Within DFT-r2SCAN, the (101) surface of Ti4WGe3 [I4/mcm] (4.5 Å film) is found to have a specific surface energy of 1.93 J m-2.